{"compound": "NaH2AsO4·H2O", "space_group": "P2_1/m", "method": "r2SCAN+rVV10", "average electron effective mass [m0]": 0.56}
{"compound": "In3Ag12Cu", "space_group": "P4/mmm", "method": "DFT-r2SCAN", "dNN(Ag–Ag) [angstrom]": 2.80, "dNN(Cu–Ag) [angstrom]": 2.80, "dNN(Ag–In) [angstrom]": 2.95}
{"compound": "Rb2NaVBr6", "space_group": "Fm-3m", "method": "r2SCAN+U+rVV10", "computed band gap Eg [eV]": 1.4}
{"compound": "Pt2SrSb2", "space_group": "C2/m", "method": "DFT-r2SCAN", "volume-specific absorption cross-section σ_abs/V of a small sphere in H₂O (400–700 nm) [μm²/μm³]": 21, "volume-specific absorption cross-section σ_abs/V of a small sphere in H₂O (700–1350 nm) [μm²/μm³]": 7.3}
{"compound": "GaCuPtTi", "space_group": "F-43m", "method": "DFT-r2SCAN", "imaginary part of the interband dielectric function at 0.5 eV": 0.04, "imaginary part of the interband dielectric function at 0.75 eV": 0.08, "imaginary part of the interband dielectric function at 1 eV": 6.4, "imaginary part of the interband dielectric function at 1.25 eV": 48, "imaginary part of the interband dielectric function at 1.5 eV": 43, "imaginary part of the interband dielectric function at 2 eV": 19}
{"compound": "BiY4SeS2", "space_group": "P2/m", "method": "DFT-r2SCAN", "Vzz(Bi) [×10²¹ V/m²]": -4.00, "(Vxx − Vyy)/Vzz at the Bi site": 0.11, "Bi quadrupolar coupling constant CQ (absolute value) [MHz]": 40.8, "highest ν_NQR(Bi) [MHz]": 6.80, "Vzz(Se) [×10²¹ V/m²]": 4.39, "(Vxx − Vyy)/Vzz at the Se site": 0.78}
{"compound": "CaTa2O(P4O13)(P2O7)", "space_group": "C2/m", "method": "DFT-r2SCAN", "average partial charge on calcium by Bader partitioning [e]": 1.70, "average partial charge on tantalum by Bader partitioning [e]": 3.13, "average partial charge on phosphorus by Bader partitioning [e]": 3.91, "average partial charge on oxygen by Bader partitioning [e]": -1.49}
{"compound": "In2Au2Y", "space_group": "Pmmn", "method": "DFT-r2SCAN", "Vzz(Y) [×10²¹ V/m²]": -3.46, "(Vxx − Vyy)/Vzz at the Y site": 0.72}